Simulation summary

compound, symmetry, functional, mean atomic volume [Å³/atom]
Ca₂TaCrC₂N₂, P6₃/mmc, r2SCAN meta-GGA, 12